Crystal	Space group	Functional	Result
YAuTe2	Cc	r2SCAN+rVV10	band centre from the valence band top (filled shells, Te 5p) -2.72 eV
tetragonal LaAuTe$_{2}$	#113	r2SCAN+rVV10	band centre from the valence band top (filled shells, Te 5s) -10.71 eV; electrons per atom (filled shells, Te 5p) 4.5; band centre from the valence band top (filled shells, Te 5p) -2.29 eV
orthorhombic Fr$_{2}$NaInBi$_{2}$	#72	r2SCAN+rVV10	band centre from the valence band top (filled shells, Bi 6p) -1.30 eV
monoclinic RbTlS$_{5}$	#8	r2SCAN+rVV10	band centre from the valence band top (filled shells, S 3p) -3.38 eV
monoclinic RbBiCuCl$_{6}$	#5	r2SCAN+U+rVV10	band centre from the valence band top (filled shells, Cu 3d) -3.48 eV; electrons per atom (filled shells, Cl 3p) 5.5; band centre from the valence band top (filled shells, Cl 3p) -1.73 eV
orthorhombic Sr$_{2}$SnSeS$_{3}$	#40	r2SCAN+rVV10	band centre from the valence band top (filled shells, S 3p) -1.71 eV
Cs5U2S4AtCl8	Immm	r2SCAN+rVV10	band centre from the valence band top (filled shells, S 3p) -3.45 eV; electrons per atom (filled shells, At 6p) 5.7; band centre from the valence band top (filled shells, At 6p) -1.44 eV; electrons per atom (filled shells, Cl 3p) 5.5; band centre from the valence band top (filled shells, Cl 3p) -3.25 eV
triclinic Tl$_{2}$HgReCl$_{8}$	#2	r2SCAN+rVV10	band centre from the valence band top (filled shells, Re 5d) -3.06 eV; electrons per atom (filled shells, Cl 3p) 5.4; band centre from the valence band top (filled shells, Cl 3p) -2.91 eV
monoclinic KInAs	#12	r2SCAN+rVV10	band centre from the valence band top (filled shells, As 4s) -10.31 eV; electrons per atom (filled shells, As 4p) 4.1; band centre from the valence band top (filled shells, As 4p) -2.19 eV
monoclinic RbPu$_{2}$SbS$_{8}$	#8	r2SCAN+rVV10	band centre from the valence band top (filled shells, Sb 5s) -8.08 eV; electrons per atom (filled shells, Sb 5p) 2.4; electrons per atom (filled shells, S 3p) 4.4; band centre from the valence band top (filled shells, S 3p) -2.58 eV
TlMnBr3	Pnma	r2SCAN+U+rVV10	band centre from the valence band top (filled shells, Br 4p) -2.16 eV
orthorhombic Tl$_{2}$AgBrCl$_{2}$	#63	r2SCAN+rVV10	band centre from the valence band top (filled shells, Br 4p) -2.23 eV; electrons per atom (filled shells, Cl 3p) 5.5; band centre from the valence band top (filled shells, Cl 3p) -2.71 eV
orthorhombic Ca$_{3}$SnTe$_{4}$	#65	r2SCAN+rVV10	band centre from the valence band top (filled shells, Te 5p) -1.92 eV
orthorhombic CsBi$_{2}$CuS$_{4}$	#36	r2SCAN+rVV10	band centre from the valence band top (filled shells, Cu 3d) -1.70 eV; electrons per atom (filled shells, S 3p) 4.8; band centre from the valence band top (filled shells, S 3p) -3.02 eV
monoclinic Cs$_{2}$PaI$_{4}$Br$_{2}$	#12	r2SCAN+rVV10	band centre from the valence band top (filled shells, I 5p) -2.67 eV; electrons per atom (filled shells, Br 4p) 5.3; band centre from the valence band top (filled shells, Br 4p) -3.34 eV
orthorhombic CsGdCdTe$_{3}$	#63	r2SCAN+rVV10	band centre from the valence band top (filled shells, Cd 4d) -8.47 eV; electrons per atom (filled shells, Te 5s) 1.8; band centre from the valence band top (filled shells, Te 5s) -10.38 eV; electrons per atom (filled shells, Te 5p) 4.8; band centre from the valence band top (filled shells, Te 5p) -1.70 eV